| crystal | space group | system | method | remark | result |
|---|---|---|---|---|---|
| amorphous In-Zn oxide (In:Zn = 1:5) | - | O atom (bonded to 4 Zn; to 1 In and 3 Zn without the defect; 2.93 Å from the defect) at an O vacancy with one H 4.0 Å away (charge -1; as H on metal; the missing O was bonded to 4 Zn; the metals nearest to the vacant site are In at 1.9 Å, Zn at 2.0 Å, Zn at 2.0 Å, Zn at 2.0 Å and In at 3.2 Å) | HSE06 on r2SCAN geometries | such values missed their lab check; a learned potential made the glass; it may ionize in a larger cell; metals trap two of the electrons, and in HSE06 such forms are almost never as stable as charge +1 | oxygen-17 quadrupolar coupling C_Q -1.70 MHz |
| gas-phase dissociative ionization e⁻ + V(NtBu)H3 → VH3 + NtBu⁺ (rearranged) + 2 e⁻ | - | - | ωB97M-V//ωB97X-D3(BJ) | not checked against measurements; unsure, as CCSD(T) disagrees; the double hybrid and the other functionals disagree | thermochemical onset at 0 K 9.86 eV |
| aqueous-phase Hf–O bond breaking by H3PO4 in the Hf(OH)3-OAl(OH)2(H2O) cluster modelling doped or mixed-composition HfO2 | - | 3 further explicit waters, etchant at 1 mol/L, a path on which the metal first binds the new group | r2SCAN-D4/SMD//B3LYP-D4 | this method missed its lab check; includes the metal's uptake of water; the metal may hold too few waters; forms with a further bridge, which can be much lower, were left out | Gibbs energy change ΔG for forming the prereaction complex from the separated reactants at 25 °C -96.1 kJ/mol; Gibbs free energy change at 25 °C from the separated reactants to transition state 1 (Hf-O bond-forming step) -71.0 kJ/mol; ΔG(separated reactants → intermediate) at 25 °C, with the bond still intact and a new ligand other than water on the metal -121.2 kJ/mol; relative free energy of TS2 at 25 °C (Hf-O cleavage, separated reactants taken as zero) -86.8 kJ/mol; relative Gibbs energy of the post-reaction complex (25 °C, separated reactants as zero) -124.2 kJ/mol |
| interstitial H near the β-Ga2O3(010)/a-SiO2 interface | - | 3.4 Å into the amorphous SiO2 from interface 1, bonded to 1 O at charge +1, bonded to 1 Si at charge -1 | DFT-HSE06 | one site in one model; its depth differs with its charge | net spin polarization N↑ − N↓ in charge state +1 0.00 μ_B; shortest interatomic distance from the H atom to a bonded neighbour, O, charge state +1 0.969 angstrom; IAO charge on the hydrogen atom (q = +1) 0.44 e |
| oxygen-vacancy–sulfur complex near the interface of an amorphous HfO2 film on amorphous InGaZnO4 | - | 5.7 Å into the amorphous HfO2 from interface 1 | TASK | one site in one model; a metastable level in HSE06; the passivant doesn't stay bonded at the defect; the defect moves or rebonds away from this site; includes a wider rearrangement of the stack; its depth differs with its charge; the same calculation in HSE06 missed its lab check | +3/+2 CTL referenced to the VBM of amorphous InGaZnO4 0.66 eV |
| the reaction CH3OH* → CH2OH* + H* on Ru(10-15) precovered with 8.9 O per nm² | - | 1.35 nm² cell | RPBE//rev-vdW-DF2 | the layer rearranges into a higher form than its reference, and a lower one may exist; the search may have missed a lower arrangement of the layer; any barrier to entering the layer is left out | transition-state energy relative to the gas-phase reactant 0.59 eV |
| InGaZnO4 | P2/m | hafnium-oxygen pair (Hf_In–O_i), with its cations ordered, on the In site with 6 O neighbours at a mean 2.19 Å, net spin 1 μB at charge +2 and 0 μB at charge +1 | DFT-r2SCAN | one charge would lose its carrier to a band; this method missed its lab check | E(+/2+) - E_VBM -0.36 eV; E_CBM - E(+/2+) 2.15 eV |
| the second transition state in the aqueous cleavage of the Si-P bond of SiF3-PH2 (a cluster model of phosphorus-doped silicon) by HF2⁻ | - | 3 further explicit waters, etchant at 1 mol/L, associative path; at this point: Si-F forms and H transfer | B3LYP-D4/C-PCM | - | length of the Si–P bond to the leaving group 2.316 angstrom; modulus of the imaginary frequency ω_i 102 cm⁻¹; internuclear distance of the nascent Si–F bond 2.408 angstrom; ∠(forming bond, bond to LG) 83 degrees |
| interstitial oxygen near the interface between amorphous Al2O3 and the underlying amorphous SiO2 | - | 2.0 Å into the amorphous Al2O3 from interface 1, bonded to 1 Al + 1 O at charge +1, bonded to 3 Al at charge -2 | DFT-r2SCAN | one site in one model; shallow levels aren't counted; includes a wider rearrangement of the stack; its depth differs with its charge | thermodynamically stable charge state with E_F at the valence band maximum of amorphous Al2O3 0.00 e; defect charge state with the Fermi level at the conduction band edge of amorphous Al2O3 -2 e |
| hexagonal La2O3 | P-3m1 | hafnium-vacancy pair (Hf_La–V_O), charge +3, on the O site with 4 La at 2.37 to 2.45 Å, atom: O with 1 Hf at 2.15 Å and 4 La at 2.64 to 2.83 Å, 2.2 Å from the defect | HSE06 ΔSCF on r2SCAN geometries | such values missed their lab check | O 1s binding energy shift with respect to the corresponding site in the pristine bulk 0.70 eV; O 1s XPS chemical shift vs. the mean of all oxygen sites in the defect-free crystal 0.43 eV |
| wurtzite GaN | P6_3mc | arsenic-arsenic pair (As_N–As_N), net spin 0 μB at charge +2 and 1 μB at charge +1 | DD-r2SCAN | - | offset ΔQ of the potential energy curve minima for charge states +2 and +1 3.91 amu^½ Å; ΔR_max between charge states +2 and +1 0.26 angstrom |
| a single Ge adatom on bare ZrN(100) | - | - | rev-vdW-DF2 | the same calculation in r2SCAN+rVV10 missed its lab check on barriers; the program warned about an electronic state | hopping barrier along the easiest diffusion direction 1.421 eV |